Q: What does r²SCAN+U give for a neutral O vacancy in La2CuFeO6 (R-3)?
A: The vacancy-induced change in total magnetic moment is 2 Bohr magnetons.